optB88-vdW predicts that WV$_4$Zr in F$\bar{4}$3m, no. 216 (at 3 GPa) has a mean atomic volume of 15.0 Å3/atom.